Mg4ZrN4 (P-1), Zr vacancy | r2SCAN with HSE06 band edges (remark: further charges may be stable) | number of unpaired electrons (q = +4): 0.00 | number of unpaired electrons (q = +2): 0.00 | number of unpaired electrons (q = +1): 1 | number of unpaired electrons (q = -3): 1 | number of unpaired electrons (q = -4): 0.00
(110)-oriented NaBeB₃O₆ surface (Pna2₁), outermost layer O, subsurface Na, from the bulk band edges | DFT-r2SCAN | IP: 7.85 eV
Ta₂NiSe₄S₂ (C2/m) | r2SCAN+rVV10 | layer thickness between outermost atomic planes: 3.40 angstrom | d_interlayer (bulk): 6.08 angstrom | shortest interatomic distance between layers: 3.55 angstrom
(111̄)-oriented CoPO₃F·3H₂O surface (P1̄), outermost layer 2 H, subsurface half a plane of O, half a plane of O and PO₂FH₂, from the bulk band edges | DFT-HSE06 | IP: 6.51 eV
K₂Au₂SnS₄ (P1̄), substitutional F on the S site (F_S), Wyckoff position 2i (0.21, 0.5, 0.26), at the chemical potential limit that most favours the defect | r2SCAN+rVV10 with HSE06 band edges | defect formation energy E^f for a mid-gap Fermi level: 1.56 eV
YScSe3 (C2/m), Sc vacancy, site 2d at 0 0.5 0.5, in the growth that favours it most | r2SCAN+rVV10 with HSE06 band edges (remark: further charges may be stable) | defect formation energy E^f for a mid-gap Fermi level: 1.41 eV
cubic diamond (C), H at an interstitial site paired with a substitutional Ge atom (Hᵢ–Ge_C) | DFT-r2SCAN (remark: Ge_C–H_i(0) is lower with its parts further apart) | E(+1/0) - E_VBM: 1.64 eV | acceptor ionization energy (0/-1): 3.33 eV
TiVO₄ (C2/m) | r2SCAN+U | net magnetization: 0.17 Bohr magnetons per atom